DFT results

crystal  space group  case  theory  remark  result
Ca$_{2}$Ni (001) surface  Cmcm  slab thickness = 9.9 Å  PBEsol  -  average DOS within approximately ±0.2 eV of the Fermi level 0.749 states/eV per atom
RhAl$_{6}$Ge$_{2}$ (10-10) surface  P-62m  slab thickness = 17.5 Å  MS-B86bl  -  average DOS within approximately ±0.2 eV of the Fermi level 0.259 states/eV per atom
Nb$_{4}$W$_{3}$Mo$_{2}$ (10-10) surface  P-3m1  slab thickness = 15.6 Å  r2SCAN+SOC  -  average DOS within approximately ±0.2 eV of the Fermi level 0.734 states/eV per atom
FeCoSb$_{4}$ (110) surface  P2/m  slab thickness = 8.4 Å  LDA  doubtful  average DOS within approximately ±0.2 eV of the Fermi level 0.851 states/eV per atom; spin polarisation of the electronic states near the Fermi level -1.23 %; maximum atom-resolved spin moment 1.069 μ_B
Cu$_{8}$In (100) surface  I4/mmm  slab thickness = 15.5 Å  r2SCAN  doubtful  average DOS within approximately ±0.2 eV of the Fermi level 0.342 states/eV per atom
HfNiGe$_{2}$ (100) surface  Pmn2$_{1}$  slab thickness = 7.8 Å  r2SCAN  -  average DOS within approximately ±0.2 eV of the Fermi level 0.523 states/eV per atom
Mg$_{5}$Zn  P4/mmm  -  r2SCAN  -  average DOS within approximately ±0.2 eV of the Fermi level 0.395 states/eV per atom
SrCu$_{3}$ (10-10) surface  P6$_{3}$/mmc  slab thickness = 10.8 Å  r2SCAN  doubtful  average DOS within approximately ±0.2 eV of the Fermi level 0.457 states/eV per atom
SrLa2  I4/mmm  -  WC  -  average DOS within approximately ±0.2 eV of the Fermi level 1.286 states/eV per atom; ⟨v$_{F}$⟩ 2.736 10⁵ m/s
Heusler ScAu$_{2}$Al  -  -  LDA  -  average DOS within approximately ±0.2 eV of the Fermi level 0.454 states/eV per atom; ⟨v$_{F}$⟩ 7.060 10⁵ m/s
SrAuAg (11-20) surface  P-6m2  slab thickness = 11.8 Å  rMS-RPBEl  doubtful  average DOS within approximately ±0.2 eV of the Fermi level 0.282 states/eV per atom
HfTa4Nb5  P4/mmm  (101) surface, 6.4 Å film  r2SCAN+D3(BJ)-ATM+SOC  -  average DOS within approximately ±0.2 eV of the Fermi level 1.186 states/eV per atom
Ca$_{3}$ZnAl$_{3}$Sn$_{2}$ (10-10) surface  P-62m  slab thickness = 18.8 Å  r2SCAN  -  average DOS within approximately ±0.2 eV of the Fermi level 0.385 states/eV per atom
Hf$_{2}$Ir (100) surface  I4/mmm  slab thickness = 8.1 Å  PBEsol  -  average DOS within approximately ±0.2 eV of the Fermi level 1.065 states/eV per atom
TaSnSSe$_{3}$  Pm  2D sheet, 1L nanosheet  optPBE-vdW  -  average DOS within approximately ±0.2 eV of the Fermi level 0.392 states/eV per atom
Ba5Zn4Ga  P4/mmm  (110) surface, 11.3 Å film  LDA  -  average DOS within approximately ±0.2 eV of the Fermi level 0.749 states/eV per atom
MoRh4  I4/m  -  WC  -  average DOS within approximately ±0.2 eV of the Fermi level 1.176 states/eV per atom
UIrSi$_{3}$  I4mm  -  PBEsol+SOC  doubtful  average DOS within approximately ±0.2 eV of the Fermi level 1.213 states/eV per atom; maximum atom-resolved spin moment 1.448 μ_B; largest orbital moment magnitude on any atom 1.937 μ_B
Sc$_{2}$Te (100) surface  C2/m  slab thickness = 22.5 Å  LDA  -  average DOS within approximately ±0.2 eV of the Fermi level 1.109 states/eV per atom
Rh$_{2}$PdSn  I4/mmm  -  r2SCAN  -  average DOS within approximately ±0.2 eV of the Fermi level 1.253 states/eV per atom; ⟨v$_{F}$⟩ 2.732 10⁵ m/s
Zr$_{3}$C  -  film, in (11-20) orientation,, ca. 8 Å thick, outermost zirconium exchanged for titanium  PBEsol  -  average DOS within approximately ±0.2 eV of the Fermi level 1.157 states/eV per atom
Sc4O  Cmce  (110) surface, 11.2 Å film  r2SCAN  -  average DOS within approximately ±0.2 eV of the Fermi level 1.412 states/eV per atom
TaNbVW  -  film, in (110) orientation,, ca. 11 Å thick, outermost niobium exchanged for titanium  PBEsol  -  average DOS within approximately ±0.2 eV of the Fermi level 1.389 states/eV per atom
TiRh$_{5}$Ga$_{4}$  P4/mmm  -  HISS  -  average DOS within approximately ±0.2 eV of the Fermi level 0.174 states/eV per atom
Ta$_{5}$Mo (100) surface  C2/m  slab thickness = 19.6 Å  HSE06  -  average DOS within approximately ±0.2 eV of the Fermi level 0.721 states/eV per atom
VMo$_{2}$ (001) surface  I4/mmm  slab thickness = 4.6 Å  r2SCAN  -  average DOS within approximately ±0.2 eV of the Fermi level 1.151 states/eV per atom; spin polarisation of the electronic states near the Fermi level 25.19 %; maximum atom-resolved spin moment 0.951 μ_B
Mg$_{2}$Pd$_{3}$Sn$_{2}$  R3m  -  HSE06  -  average DOS within approximately ±0.2 eV of the Fermi level 0.322 states/eV per atom
Y$_{8}$IrZn$_{2}$ (110) surface  C2/m  slab thickness = 9.6 Å  HSE06  -  average DOS within approximately ±0.2 eV of the Fermi level 0.818 states/eV per atom
Zr5AgIn4  P4/mmm  (101) surface, 9.2 Å film  rev-vdW-DF2  -  average DOS within approximately ±0.2 eV of the Fermi level 0.940 states/eV per atom
BaUTe$_{4}$ (100) surface  C2/m  slab thickness = 12.3 Å  PBEsol  -  average DOS within approximately ±0.2 eV of the Fermi level 1.270 states/eV per atom; spin polarisation of the electronic states near the Fermi level 89.90 %; maximum atom-resolved spin moment 2.150 μ_B
LaPdGa2Si  Imm2  (100) surface, 8.4 Å film  PBEsol  -  average DOS within approximately ±0.2 eV of the Fermi level 0.502 states/eV per atom
MgYNi$_{2}$Si$_{2}$ (10-10) surface  P-3m1  slab thickness = 13.9 Å  HSE06  -  average DOS within approximately ±0.2 eV of the Fermi level 0.417 states/eV per atom